When a C atom (bonded to 3 H and Si; one of 3 alike) of intact adsorbed SiMe3(NMe2) on hydroxylated monoclinic ZrO2(-111) surface (4.5 bridging OH/nm²) (surface coverage 0.75 nm⁻²) is calculated with HSE06 ΔSCF on r2SCAN+rVV10 geometries (remark: not checked against measurements; a bond of the surface opens), the C 1s core-level shift relative to C bonded to 3 H and one Si in gas-phase SiMe3(NMe2) is -0.49 eV. When LuZn3 (Pnma, No. 62) (crystal structure from r2SCAN, cell edges b, a, c in order of increasing length) is calculated with PBEsol + Boltzmann transport with a constant mean free path (remark: not checked against measurements), the orbital magnetoresistance with the field perpendicular to the current (three-axis average, field × mean free path = 100 T nm) is 2.8 %, the orbital magnetoresistance with the field perpendicular to the current (three-axis average, field × mean free path = 1000 T nm) is 56 %, the longitudinal orbital magnetoresistance Δρ/ρ at Bℓ = 100 T nm, averaged over three axes is 0.88 % and the longitudinal orbital magnetoresistance Δρ/ρ at Bℓ = 1000 T nm, averaged over three axes is 15 %.